Computed values

adsorbate-free Ru (0001) facet, surface Ru atom (bonded to 9 Ru, and to Cl of the adsorbate; level with the adsorbate-free surface's top heavy atom; one of 4 alike) beside intact adsorbed MoCl5, adsorption density 0.99 nm⁻² by r²SCAN ΔSCF on r²SCAN+rVV10 geometries (remark: its lab check passed, but had no case like this) -> Ru 3d5/2 core-electron binding energy (CEBE) from EF on a scale anchored to one measured line 279.67 eV, Ru 3d5/2 BE shift from the substrate signal -0.33 eV, initial-state contribution to the substrate-referenced ruthenium 3d5/2 binding-energy shift -0.28 eV, Ru 3d5/2 core-level shift from the substrate line (final-state part only) -0.05 eV
RuAl(110) (clean surface), surface Ru atom (bonded to 6 Al and 4 Ru, and to Cl of the adsorbate; 0.2 Å above the adsorbate-free surface's top heavy atom; one of 4 alike) beside intact adsorbed WCl5, adsorption density 1.00 nm⁻² by r²SCAN ΔSCF on r²SCAN+rVV10 geometries (remark: its lab check passed, but had no case like this; its calibration, in a metal, may not carry over; at best metastable, as a reacted form is lower; may include a change of magnetic state) -> Ru 3d5/2 core-electron binding energy (CEBE) from EF on a scale anchored to one measured line 279.06 eV
amorphous SiO2 bearing 4.1 OH groups per square nanometer, Ru atom (in a molecule with no bond to the surface; bonded to 8 C) of intact adsorbed RuCpEt(CO)2, adsorption density 0.69 nm⁻² by r²SCAN ΔSCF on r²SCAN+rVV10 geometries (remark: its lab check passed, but had no case like this; one small patch, and a learned potential made the glass; the surface is metastable, as it has a lower form; its calibration, in a metal, may not carry over; less sure for a transition metal in a compound) -> BE(Ru 3d5/2) relative to E_vac of the surface prior to adsorption (single-line experimental calibration) 286.89 eV